First-principles data

harmonic transition-state theory on rev-vdW-DF2 predicts that the step in which adsorbed CH3C(O)CHCHC(CC)CC and adsorbed O react to give adsorbed CH2C(O)CHCHC(CC)CC and adsorbed OH on Ru(10-11) (remark: this method missed its lab check on barriers; the barrier may be too low, as DFT didn't follow the whole path; the barrier may be far too high, as the path may not begin at the reactant's lowest pose) has a log10 k_fwd (s⁻¹ per site, unit coverages) at 200 °C of -0.3, a log10 k_fwd (s⁻¹ per site, unit coverages) at 300 °C of 1.9, a log10 k_fwd (s⁻¹ per site, unit coverages) at 400 °C of 3.5 and a 300 °C reverse rate constant per site at unit coverages, log10(k/s⁻¹) of 3.1.

harmonic transition-state theory on rev-vdW-DF2 gives the reaction C2H2* → 2 CH* on Si-terminated tetragonal WSi2(112) (remark: this method missed its lab check on barriers; the surface itself rearranges) a log10(k_f/s⁻¹) at 200 °C of 3.4, a log10(k_f/s⁻¹) at 300 °C of 5.1, a log10(k_f/s⁻¹) at 400 °C of 6.3, a 300 °C reverse rate constant per site at unit coverages, log10(k/s⁻¹) of -1.4 and a base-10 logarithm of the reactive sticking coefficient at 300 °C of 0.0.

harmonic transition-state theory on optB88-vdW//rev-vdW-DF2 predicts that Rh(C2H4)(CO)2(ads) → Rh(CO)2(ads) + C2H4(ads) on Rh(111) (remark: the same calculation in rev-vdW-DF2 missed its lab check on barriers; DFT didn't follow the whole path) has a log10(k_f/s⁻¹) at 200 °C of 5.7, a log10(k_f/s⁻¹) at 300 °C of 7.0, a log10(k_f/s⁻¹) at 400 °C of 7.9 and a 300 °C reverse rate constant per site at unit coverages, log10(k/s⁻¹) of 8.3.

harmonic transition-state theory on rev-vdW-DF2 gives the reaction Mo((CH3)3CN)2* → Mo(CH3C(CH2)(CH3)N)((CH3)3CN)* + H* on Mo(111) (remark: this method missed its lab check on barriers) a log10(k_f/s⁻¹) at 200 °C of 6.7, a log10(k_f/s⁻¹) at 300 °C of 7.8, a log10(k_f/s⁻¹) at 400 °C of 8.6 and a 300 °C reverse rate constant per site at unit coverages, log10(k/s⁻¹) of 5.5.

harmonic transition-state theory on r2SCAN+rVV10//rev-vdW-DF2 gives the formation of MoI* and HI* from MoI2* and H* on Si-terminated MoSi2(10-11) (hexagonal phase) (remark: the same calculation in rev-vdW-DF2 missed its lab check on barriers; the saddle is only one stage's, and another may be higher; DFT didn't follow the whole path) a log10 k_fwd (s⁻¹ per site, unit coverages) at 200 °C of -5.2, a log10 k_fwd (s⁻¹ per site, unit coverages) at 300 °C of -2.0, a log10 k_fwd (s⁻¹ per site, unit coverages) at 400 °C of 0.2 and a 300 °C reverse rate constant per site at unit coverages, log10(k/s⁻¹) of 11.3.

harmonic transition-state theory on rev-vdW-DF2 gives the reaction SiO* → O* + Si* on Al-terminated θ-CuAl2(001) (remark: this method missed its lab check on barriers) a log10(k_f/s⁻¹) at 200 °C of 8.0, a log10(k_f/s⁻¹) at 300 °C of 8.9, a log10(k_f/s⁻¹) at 400 °C of 9.5, a 300 °C reverse rate constant per site at unit coverages, log10(k/s⁻¹) of -1.9 and a base-10 logarithm of the reactive sticking coefficient at 300 °C of 0.0.

harmonic transition-state theory on rev-vdW-DF2 gives the dissociation of adsorbed SiH3SiH2SiH2 into adsorbed SiH2SiH2 and SiH3 on the Si-terminated Mo5Si3(110) surface (remark: this method missed its lab check on barriers; a bond is so stretched that an adsorbate may be little more than its pieces) a log10(k_f/s⁻¹) at 200 °C of 9.7, a log10(k_f/s⁻¹) at 300 °C of 10.2 and a log10(k_f/s⁻¹) at 400 °C of 10.5.

harmonic transition-state theory on RPBE//rev-vdW-DF2 predicts that the reaction NH3* + F* → NH2* + HF* on N/Ti-terminated TiN(100) (remark: freeing the products takes more than this barrier; a lower minimum lies just before the saddle; a reactant or product has no intact minimum) has a log10 k_fwd (s⁻¹ per site, unit coverages) at 200 °C of -4.4, a log10 k_fwd (s⁻¹ per site, unit coverages) at 300 °C of -1.3 and a log10 k_fwd (s⁻¹ per site, unit coverages) at 400 °C of 0.9.

harmonic transition-state theory on RPBE//rev-vdW-DF2 gives the elementary step CH3C(CH)CH* → CH3CCH* + CH* on NiAl(110) with mixed Al/Ni termination a log10(k_f/s⁻¹) at 200 °C of 2.8, a log10(k_f/s⁻¹) at 300 °C of 4.5, a log10(k_f/s⁻¹) at 400 °C of 5.8 and a 300 °C reverse rate constant per site at unit coverages, log10(k/s⁻¹) of 4.4.

harmonic transition-state theory on optB88-vdW//rev-vdW-DF2 predicts that the reaction Ir(EtCp)(cod)* → Ir(cyclo[C(CHCH3)CHCHCHCH])(cod)* + H* on Ir(111) precovered with 0.6 (EtCp) per nm² (1.61 nm² cell, cod: 1,5-cyclooctadiene) (remark: the same calculation in rev-vdW-DF2 missed its lab check on clean surfaces' barriers; may be too fast, as any rise to the separated fragments isn't counted) has a log10(k_f/s⁻¹) at 200 °C of 3.3, a log10(k_f/s⁻¹) at 300 °C of 5.0 and a log10(k_f/s⁻¹) at 400 °C of 6.1.

harmonic transition-state theory on r2SCAN+rVV10//rev-vdW-DF2 gives the surface reaction SiCl3F* → SiCl3* + F* on the Si-terminated IrSi(011) surface (axes b < a < c) (remark: the same calculation in rev-vdW-DF2 missed its lab check on barriers; the path may rise further; only an estimate, as no saddle converged; further bonds break past the saddle) a log10(k_f/s⁻¹) at 200 °C of 3.5, a log10(k_f/s⁻¹) at 300 °C of 5.1, a log10(k_f/s⁻¹) at 400 °C of 6.1, a 300 °C reverse rate constant per site at unit coverages, log10(k/s⁻¹) of -9.2 and a base-10 logarithm of the reactive sticking coefficient at 300 °C of -7.0.

harmonic transition-state theory on RPBE//rev-vdW-DF2 gives the reaction Co(EtCp)2* + O* → Co(cyclo[C(CHCH3)CHCHCHCH])(EtCp)* + OH* on Co(0001) (remark: no saddle, and the path may rise further) a log10 k_fwd (s⁻¹ per site, unit coverages) at 200 °C of 0.9, a log10 k_fwd (s⁻¹ per site, unit coverages) at 300 °C of 3.0, a log10 k_fwd (s⁻¹ per site, unit coverages) at 400 °C of 4.5 and a 300 °C reverse rate constant per site at unit coverages, log10(k/s⁻¹) of 13.1.

harmonic transition-state theory on RPBE//rev-vdW-DF2 gives the reaction SiI2CH3* → SiICH3* + I* on Si-terminated TaSi2(10-12) a log10(k_f/s⁻¹) at 200 °C of 11.3, a log10(k_f/s⁻¹) at 300 °C of 11.6 and a log10(k_f/s⁻¹) at 400 °C of 11.8.

harmonic transition-state theory on r2SCAN+rVV10//rev-vdW-DF2 gives the dissociation of adsorbed SiICH3 into adsorbed CH3 and SiI on the Si-terminated Mo3Si(110) surface (remark: the same calculation in rev-vdW-DF2 missed its lab check on barriers) a log10(k_f/s⁻¹) at 200 °C of -3.4, a log10(k_f/s⁻¹) at 300 °C of -0.6, a log10(k_f/s⁻¹) at 400 °C of 1.4 and a 300 °C reverse rate constant per site at unit coverages, log10(k/s⁻¹) of 1.8.

harmonic transition-state theory on r2SCAN+rVV10//rev-vdW-DF2 gives the surface reaction Mo(NH3)F5(ads) → Mo(NH2)(HF)F4(ads) on Mo/N-terminated β-Mo2N(001) (remark: the same calculation in rev-vdW-DF2 missed its lab check on barriers; may include the slab's own magnetism; a reactant or product has no intact minimum; further bonds break past the saddle) a log10(k_f/s⁻¹) at 200 °C of 10.4, a log10(k_f/s⁻¹) at 300 °C of 10.9 and a log10(k_f/s⁻¹) at 400 °C of 11.3.

harmonic transition-state theory on r2SCAN+rVV10//rev-vdW-DF2 predicts that scission of surface-bound O2 to 2 surface-bound O atoms on the Ni/Si termination of NiSi(111) (remark: the same calculation in rev-vdW-DF2 missed its lab check on barriers; it probably has a faster way to split) has a log10(k_f/s⁻¹) at 200 °C of 12.7, a log10(k_f/s⁻¹) at 300 °C of 12.8, a log10(k_f/s⁻¹) at 400 °C of 12.8, a 300 °C reverse rate constant per site at unit coverages, log10(k/s⁻¹) of -27.1 and a base-10 logarithm of the reactive sticking coefficient at 300 °C of 0.0.